Calculated properties

At the HSE06 on r²SCAN geometries level, an O atom (bonded to 1 In and 2 Ga; to 2 In and 1 Ga without the defect; 2.68 Å from the defect) at interstitial H (charge -1; as H on metal; nearest metals Ga at 1.6 Å, Zn at 1.7 Å, Ga at 3.1 Å, Ga at 3.1 Å and Ga at 3.1 Å) in amorphous InGaZnO4 of low density (5.53 g/cm³) (remark: such values missed their lab check; a learned potential made the glass; usually not the lowest form at this charge) shows a ¹⁷O quadrupolar coupling constant C_Q of 4.48 MHz.